{"formula": "orthorhombic tin monosulfide", "sg": "Pnma, orthorhombic", "xc": "rev-vdW-DF2", "ρ [g/cm^3]": 5.09, "decomposition energy (negative if stable) [meV atom⁻¹]": -123, "experiment": "density = 5.197 g/cm³ (herzenbergite, calculated from X-ray cell)"}
{"formula": "TlGaO2", "sg": "R32, rhombohedral", "xc": "DFT-r2SCAN", "ρ [g/cm^3]": 8.13, "decomposition energy (negative if stable) [meV atom⁻¹]": -17, "cohesive energy [eV/atom]": 4.22}
{"formula": "Rb2Zr4O3N3", "sg": "P3m1, trigonal", "xc": "DFT-r2SCAN", "ρ [g/cm^3]": 6.07, "decomposition energy (negative if stable) [meV atom⁻¹]": 144, "cohesive energy [eV/atom]": 6.09, "DOS at E_F [per eV per atom]": 0.25}
{"formula": "Ti2BC", "sg": "Pmma, orthorhombic", "xc": "DFT-r2SCAN", "ρ [g/cm^3]": 4.64, "decomposition energy (negative if stable) [meV atom⁻¹]": 49, "cohesive energy [eV/atom]": 6.73, "DOS at E_F [per eV per atom]": 0.37}
{"formula": "Hf2AgTe", "sg": "P4/nmm, tetragonal", "xc": "DFT-r2SCAN", "ρ [g/cm^3]": 10.80, "decomposition energy (negative if stable) [meV atom⁻¹]": -2, "cohesive energy [eV/atom]": 4.97, "DOS at E_F [per eV per atom]": 0.22}
{"formula": "BaSc3GeN2", "sg": "I4/mmm, tetragonal", "xc": "DFT-r2SCAN", "ρ [g/cm^3]": 4.65, "cohesive energy [eV/atom]": 5.40, "DOS at E_F [per eV per atom]": 0.159}
{"formula": "Ba16Ag15SiSb15Te", "sg": "Amm2, orthorhombic", "xc": "HSEsol", "ρ [g/cm^3]": 6.50, "decomposition energy (negative if stable) [meV atom⁻¹]": 68}
{"formula": "CsHf6Te2", "sg": "Cmce, orthorhombic", "xc": "r2SCAN+rVV10", "ρ [g/cm^3]": 10.56, "cohesive energy [eV/atom]": 5.55, "DOS at E_F [per eV per atom]": 0.852}
{"formula": "Er3As5O12", "sg": "P1, triclinic", "xc": "DFT-r2SCAN", "ρ [g/cm^3]": 6.17, "decomposition energy (negative if stable) [meV atom⁻¹]": 27}
{"formula": "CaSiN2", "sg": "P212121", "xc": "DFT-r2SCAN", "ρ [g/cm^3]": 3.24, "decomposition energy (negative if stable) [meV atom⁻¹]": -68, "cohesive energy [eV/atom]": 5.53}
{"formula": "Zn3Be12GeSe16", "sg": "R3m", "case": "no spin", "xc": "r2SCANh", "ρ [g/cm^3]": 4.55}
{"formula": "LaCu15CdZn8Ge7S32", "sg": "P-4, tetragonal", "xc": "DFT-r2SCAN", "ρ [g/cm^3]": 4.42, "decomposition energy (negative if stable) [meV atom⁻¹]": 41, "cohesive energy [eV/atom]": 3.70}